According to r²SCAN+D4+SOC, Cd3S2Te (Fdd2) (remark: doubtful: it includes the strain energy of another functional's geometry) has a formation energy of -0.7 eV/atom.
At the r²SCAN+SOC level, substitutional Rb on the K site in monoclinic K2SrCd2O4 (C2/m) (1 out of 6) shows a substitution energy of 0.2 eV.
At the LDA level, tetragonal RuCo2Ni (P4/mmm) (remark: doubtful: it includes the strain energy of another functional's geometry) shows a formation energy of 0.2 eV/atom.
According to BEEF-vdW, tetragonal TaNb2Ge2 (P4/mbm) (remark: doubtful: it includes the strain energy of another functional's geometry) has a formation energy of -0.4 eV/atom.
At the r²SCAN level, a neutral La-site vacancy (next to 1 Cu, 3 La and 12 Pd) in monoclinic La3Pd8Cu (Cm) (36-atom host supercell) shows a density of states within about 0.4 eV of the Fermi level of 0.436 states/eV per atom.
According to PET-OMat-S (machine-learned potential), the (100) facet of monoclinic Hf2CoSn (P2_1/m) (5.4 Å thick) has a surface energy of 1.1 J/m2.
According to PBEsol, the neutral Tl self-interstitial in cubic LiScTl2F6 (Fm-3m) (40-site supercell, all Δμ = 0 relative to the elemental phases) has a formation energy of 4.5 eV.
At the r²SCAN level, hexagonal AuCu5 (P-62m) shows a lattice constant a of 4.524 Å, a lattice constant c of 4.251 Å, a density of 11.34 g/cm³, a mean distance to the nearest neighbour of 2.575 Å and a shortest distance between two atoms of 2.555 Å.
According to r²SCAN, a neutral N-site vacancy (site 1 of 2) in orthorhombic Hf2Nb2CN2 (Imm2) (35-atom host supercell) has a density of states within about 0.4 eV of the Fermi level of 0.396 states/eV per atom.
At the r²SCAN level, rhombohedral ordered In0.25Al0.75N (R3m) shows a volume of 12 Å³/atom.
At the PBEsol level, the (010) facet of monoclinic MgPt2Si2 (C2/m) (6.8 Å thick) shows a work function of 4.7 eV.
At the PET-MAD-S 1.6 (machine-learned potential) level, the (100) facet of tetragonal BeZnGe2As4 (I-42m) (8.3 Å thick) shows a surface energy of 1.1 J/m2.
At the N12 level, Y2PtPd3In2 (P3m1) shows a density of states within about 0.4 eV of the Fermi level of 0.558 states/eV per atom.
At the r²SCAN-L level, tetragonal Cr2Pd5Pt (I4/mmm) (remark: not the ground state; doubtful: it includes the strain energy of another functional's geometry) shows a formation energy of -0.1 eV/atom.
At the r²SCAN+rVV10 level, substitutional Mo on the vanadium site in tetragonal Ta5VSn2 (P-4m2) (1 out of 4) shows a substitution energy of -0.3 eV.
According to HSE06, the neutral C interstitial in orthorhombic Ru2Co3NiAl6 (Pmmm) (24-atom host supercell) has a density of states within about 0.4 eV of the Fermi level of 0.207 states/eV per atom, a spin polarisation near the Fermi level of 5.69 %, a net spin moment of the cell of 5.062 μB and a largest spin moment on one atom of 1.129 μB.
At the MACE-MPA-0 (machine-learned potential) level, tetragonal Hf3TiCr2Ir2 (I4mm) shows a formation energy of -0.5 eV/atom.
At the WC level, substitutional Cd on the Pd site in tetragonal SrMgPdGe2 (I-4m2) (1 out of 5) shows a density of states within about 0.4 eV of the Fermi level of 0.285 states/eV per atom.
According to PBEsol, the (100) facet of tetragonal YRhBi2 (P4/nmm) (9.0 Å thick) has a surface energy of 0.8 J/m2.
According to r²SCAN, the (101) facet of tetragonal AgCu5Zn4 (P4/mmm) (8.6 Å thick) (remark: doubtful: the k-mesh, or the interpolation on it, may be too coarse) has a density of states within about 0.2 eV of the Fermi level of 0.308 states/eV per atom.
At the r²SCAN level, the (100) facet of tetragonal BaLaBi (I4/mmm) (9.9 Å thick) shows a density of states within about 0.2 eV of the Fermi level of 1.155 states/eV per atom.
At the BEEF-vdW level, the (110) facet of tetragonal Sc2RuNi (P4/mmm) (6.7 Å thick) shows a density of states within about 0.2 eV of the Fermi level of 0.900 states/eV per atom.
At the r²SCAN level, PtNi2Cu3Al6 (P4mm) shows a lattice constant a of 2.924 Å and a lattice constant c of 17.90 Å.
According to r²SCAN+D3(BJ), a neutral Nb-site vacancy in monoclinic NbSeBr3 (P2/c) (40-atom host supercell) has a theoretical widest gap near the Fermi level of 0.486 eV and a theoretical gap between filled and empty levels of 0.486 eV.